vdW-DF-cx run on θ-CuAl₂, (101) facet, 7.5 Å thick film (remark: doubtful: it includes the strain energy of another functional's geometry) finished: surface formation energy = 1.53 J/m²
LDA run on NiZrSi₂ (space group Pmn2₁, #31), (100) facet, 5.8 Å thick film (remark: doubtful: it includes the strain energy of another functional's geometry) finished: surface formation energy = 1.81 J/m²
PBE run on fluorite-type cobalt disilicide, (111) facet, 15.5 Å thick film finished: surface formation energy = 1.43 J/m²
SevenNet-0+D3(BJ) (machine-learned potential) run on ordered Sn₀.₅Si₀.₅O₂ (space group Cmmm, #65), (010) facet, 12.9 Å thick film finished: surface formation energy = 1.43 J/m²